Computed values

formula  case  functional  remark  reaction energy (electronic) [eV]  Gibbs free energy change at 200 °C for gaseous reactants and products each at 1 bar [eV]  Gibbs free energy change at 300 °C for gaseous reactants and products each at 1 bar [eV]  Gibbs free energy change at 400 °C for gaseous reactants and products each at 1 bar [eV]
reaction Ru(cymene)(chd)(g) + 8 N2H4(g) → Ru(s) + 16 HCN(g) + 19 H2(g)  chd: 1,3-cyclohexadiene, cymene: p-cymene  r2SCAN+rVV10//rev-vdW-DF2  this method missed its lab check, putting depositions too far uphill  23.11  0.29  -3.37  -7.09
reaction Mo(N(CH3)2)4(g) + 3 CH3CH2OH(g) → Mo(s) + HN(CH3)2(g) + 3 CH3CHO(g) + 3/2 C2H2(g) + 3 HCN(g) + 17/2 H2(g)  -  RPBE//rev-vdW-DF2  this method missed its lab check, putting depositions too far uphill  9.99  -0.93  -2.74  -4.56